formula & space group & system & method & remark & result \\
\hline
CsS₂Sm & R3̄m & - & HSE06 & - & DOS within ~0.2 eV of EF 0.754 states/eV per atom; degree of spin polarisation around EF 100 %; largest local spin magnetic moment μ_spin 5.255 μB \\
Al₃Au₇La₂ & P2/m & Ga_{Al} (next to 2 Al and 6 Au), 1 out of 6 & OFR2 & doubtful: it includes the strain energy of another functional's geometry & energy of substitution 0.28 eV \\
C₄VWZr₂ & - & film with its surfaces parallel to the (112̄0) planes, approximately 8 Å thick & HSE12s & - & workfunction 3.56 eV \\
GeSc₅Se₅ & C2/m & (100)-oriented surface, slab thickness = 11.4 Å & PBEsol & - & DOS within ~0.2 eV of EF 0.298 states/eV per atom \\
PPd₂ & Fm3̄m & (111)-oriented surface, slab thickness = 13.0 Å & BEEF-vdW & doubtful: it includes the strain energy of another functional's geometry & γ_surf 0.77 J/m² \\
C₂P₂TiV₃ & P3m1 & - & r2SCAN & - & DOS within ~0.2 eV of EF 0.358 states/eV per atom \\
Al₃NiY & Pnma & (001)-oriented surface, slab thickness = 15.8 Å & PBEsol & - & workfunction 3.03 eV \\
Ir3Al4 & R-3m & (0001) surface, 6.7 Å film & LDA & doubtful: it includes the strain energy of another functional's geometry & γ_surf 1.78 J/m² \\
HfMg₂Pt₃ & P3̄m1 & (101̄0)-oriented surface, slab thickness = 7.9 Å & r2SCAN & - & γ_surf 1.63 J/m² \\
InOTi₃ & Cmcm & neutral Vac_{O}, calculated in a cell of 30 atoms & PBEsol & - & DOS within ~0.4 eV of EF 0.785 states/eV per atom \\
Hf3GeN2 & P63/mmc & Sb substituting for Ge, 16.7% Sb & r2SCAN & - & lattice parameter a 3.188 angstrom; lattice parameter c 19.18 angstrom; average nearest-neighbor distance at the 12-coordinate dopant site 3.044 angstrom; lattice volume change on a per-atom basis 1.153 % \\
LiMnPt₂Sn₂ & P4̄m2 & - & r2SCAN & - & volumetric mass density 9.636 g/cm³; average nearest-neighbor distance 2.674 angstrom; average nearest-neighbor distance around Li (CN = 4) 2.707 angstrom; average nearest-neighbor distance around Mn (CN = 4) 2.658 angstrom \\